Calculated properties

* borophosphosilicate glass with a 3:2:14 molar ratio of boron to phosphorus to silicon (model composition Si28B6P4O75), reaction P-O + HF → P-F + H-O of one molecule with one P-O bond, for one 1.56 Å P–O bond chosen for a low-energy transition state, attacked P bonded to 4 O, leaving O bonded to 1 P and 1 Si with a bond angle of 147°: transition-state theory on r2SCAN+rVV10 (remark: not checked against measurements; the glass is a bond-switching model; other bonds change too; may be several orders of magnitude too high; the highest of 3 saddles; the H passes by way of another atom; a higher saddle may lie on the way; no tunnelling or back reaction) log₁₀ of the elementary-step rate constant in s⁻¹ once the molecule has reached the bond, at 25 °C -0.4, decadic logarithm of the rate in s⁻¹, normalised per bond, with the dissolved molecules in equilibrium with 1 bar of gas at 25 °C -1.2
* glassy Si4O5N2, reaction Si-N + HF → Si-F + H-N of one molecule with one Si-N bond, one bond selected for low ETS, r = 1.62 Å, θ(Si–N–Si) = 142°, nearest neighbors of attacked Si: 3 N and 1 O, of leaving N: 2 Si: transition-state theory on r2SCAN+rVV10 (remark: not checked against measurements; a learned potential made the glass; may be several orders of magnitude too high; the highest of 3 saddles; rough, as the saddle's unstable mode wasn't resolved; the attacked bond doesn't fully break; a higher saddle may lie on the way; no tunnelling or back reaction) log₁₀ of the elementary-step rate constant in s⁻¹ once the molecule has reached the bond, at 25 °C 8.3, decadic logarithm of the rate in s⁻¹, normalised per bond, with the dissolved molecules in equilibrium with 1 bar of gas at 25 °C 8.3
* F penetration into Mo(110), the most weakly bound atom of an adsorbed layer of 5.3 F atoms/nm² (3 per cell), with the others left on the surface, from its most stable site on the surface to that 2.15 to 4.3 Å deep: RPBE + harmonic transition-state theory on rescaled rev-vdW-DF2 geometries and vibrations (remark: not checked against measurements; the saddle leads to a state with another adatom moved) log10 k (k in s⁻¹) at 200 °C -51.3, log10 k (k in s⁻¹) at 300 °C -40.3, log10 k (k in s⁻¹) at 400 °C -32.5
* C migration (inward) at NiSi2(111) (Si termination), C coverage 2.0 × 10¹⁴ cm⁻², on-surface → subsurface (to 2.58 Å depth), lowest-energy site for each: BEEF-vdW + harmonic transition-state theory on rescaled rev-vdW-DF2 geometries and vibrations (remark: not checked against measurements) log10 k (k in s⁻¹) at 200 °C 3.9, log10 k (k in s⁻¹) at 300 °C 5.5, log10 k (k in s⁻¹) at 400 °C 6.7
* fluorinated silicate glass (SiOF) containing 7 at.% F (Si36F8O68 cell), reaction Si-F + H2 → Si-H + HF of one molecule with one Si-F bond, local environment of one 1.58 Å bond selected for low product-state energy: target Si linked to 1 F and 3 O, outgoing F to 1 Si: transition-state theory on r2SCAN+rVV10 (remark: not checked against measurements; the glass is a bond-switching model; may be several orders of magnitude too high; no tunnelling or back reaction) log₁₀ of the elementary-step rate constant in s⁻¹ once the molecule has reached the bond, at 25 °C -34.7, decadic logarithm of the rate in s⁻¹, normalised per bond, with the dissolved molecules in equilibrium with 1 bar of gas at 25 °C -41.9
* the gas-phase reaction Al(CH3)I2 → AlI + CH3I: transition-state theory on ωB97M(2)//PBE0-D3(BJ) with Lindemann falloff (remark: the same calculation in ωB97M-V missed its lab check on main-group rates; the program warned about an electronic state) log10 k (s⁻¹) at 300 °C in 100 Pa N2 -22.0
* Si32C16O48H32 model of organosilicate glass (SiCOH) in which one bridge in four is CH2, reaction Si-O + H2 → Si-H + H-O of one molecule with one Si-O bond, one bond selected for low ETS, r = 1.63 Å, θ(Si–O–Si) = 138°, nearest neighbors of attacked Si: 3 O and 1 C, of leaving O: 2 Si: transition-state theory on r2SCAN+rVV10 (remark: not checked against measurements; the glass is a bond-switching model; may be several orders of magnitude too high; no tunnelling or back reaction) log₁₀ of the elementary-step rate constant in s⁻¹ once the molecule has reached the bond, at 25 °C -29.2, decadic logarithm of the rate in s⁻¹, normalised per bond, with the dissolved molecules in equilibrium with 1 bar of gas at 25 °C -31.0
* gas-phase reaction HMe-amd → CH3NC(CH3)NCH2 + H2, HMe-amd: N,N'-dimethylacetamidine: transition-state theory on PBE0-D3(BJ) with Lindemann falloff (remark: the same calculation in ωB97M-V missed its lab check on main-group rates) log10 k (s⁻¹) at 300 °C in 100 Pa N2 -15.9